crystal	space group	system	functional	calculated minimum direct energy gap [eV]	lab value
rutile MgF2	P42/mnm	(001) surface, 4.5 Å film	PW91	5.729	bulk MgF2 (P42/mnm): optical gap 11.8 eV (single crystal, approximate one-photon absorption edge)